Formula  Symmetry  Case  Functional  Remark  Result
Pd9Hf2La  P4/mmm  Pt substituting for Pd (site 1 of 4), 1 in 18  r²SCAN+SOC  -  DOS near EF (about ±0.4 eV) 0.129 states/eV per atom
Pt4SrB  P6/mmm  -  MS1  -  DOS near EF (about ±0.4 eV) 0.525 states/eV per atom
α′-InAg3  -  Li substituting for Ag, 1 in 24  LDA  doubtful  DOS near EF (about ±0.4 eV) 0.323 states/eV per atom
MoZr11Hf4C8N8  Fmm2  -  r2SCAN  -  DOS near EF (about ±0.4 eV) 0.253 states/eV per atom
Ni2CoTi  P4/mmm  -  PBEsol  -  DOS near EF (about ±0.4 eV) 0.806 states/eV per atom; spin polarisation near the Fermi level -36.20 %; maximum local spin moment 0.535 Bohr magnetons
IrLa2Ca2  P2/m  Ag substituting for Ir, 1 in 6  v2-sregTM  -  DOS near EF (about ±0.4 eV) 1.093 states/eV per atom
PdAl2  Fm-3m  Mo substituting for Al, 1 in 32  optB88-vdW  -  DOS near EF (about ±0.4 eV) 0.404 states/eV per atom
SnPbS2  P3m1  neutral Pb vacancy, 36-atom cell  rVV10  -  DOS near EF (about ±0.4 eV) 0.292 states/eV per atom
RuAsO4  I41md  -  HSE06  doubtful: the run may have ended in a false, metastable or unconverged electronic or spin state  DOS near EF (about ±0.4 eV) 0.218 states/eV per atom
NiAs-type CuSn  P63/mmc  Ni substituting for Sn, 1 in 16  HSE06  -  DOS near EF (about ±0.4 eV) 0.297 states/eV per atom
TaPd2  Immm  Na substituting for Ta, 1 in 9  r²SCAN+SOC  -  DOS near EF (about ±0.4 eV) 0.550 states/eV per atom
Au4AgCu2Sn5  P3m1  -  PBEsol  -  DOS near EF (about ±0.4 eV) 0.378 states/eV per atom
Y8As4PSe3  R-3m  -  HSE06  -  DOS near EF (about ±0.4 eV) 0.254 states/eV per atom
Sc8C3NS3  R-3m  In substituting for Sc (6-fold site), 1 in 16  HSE06  -  DOS near EF (about ±0.4 eV) 0.217 states/eV per atom
UB2C  Pmma  -  r2SCAN  -  DOS near EF (about ±0.4 eV) 0.990 states/eV per atom
Pt2CoSi3  P21/m  -  PBEsol  -  DOS near EF (about ±0.4 eV) 0.274 states/eV per atom
Ag2Au2Mg3  C2/m  Zn substituting for Mg (next to 2 Ag, 6 Au and 6 Mg), 1 in 12  HISS  -  DOS near EF (about ±0.4 eV) 0.222 states/eV per atom
Cu3CaSe3  R-3  -  PBEsol  -  DOS near EF (about ±0.4 eV) 0.598 states/eV per atom
IrPt3Sb8  R-3  Bi substituting for Sb (next to 3 Pt and 1 Sb), 12.5% Bi  N12  doubtful  DOS near EF (about ±0.4 eV) 0.395 states/eV per atom
In10N2As5PSb2  Pm  -  r2SCAN  -  DOS near EF (about ±0.4 eV) 0.083 states/eV per atom
Al3Ni  Pmmm  neutral Ni-on-Al antisite (next to 10 Al and 2 Ni), 32-atom cell  PBEsol  -  DOS near EF (about ±0.4 eV) 0.384 states/eV per atom
AlInPt2Mg4  P-6m2  Sn substituting for In, 1 in 4  r²SCAN+SOC  doubtful  DOS near EF (about ±0.4 eV) 0.252 states/eV per atom
Ti3Mn5  Im-3m  -  PBEsol  -  DOS near EF (about ±0.4 eV) 0.993 states/eV per atom
MnCu4Se4  I-42m  -  PBEsol  -  DOS near EF (about ±0.4 eV) 0.403 states/eV per atom; spin polarisation near the Fermi level 67.54 %; maximum local spin moment 3.224 Bohr magnetons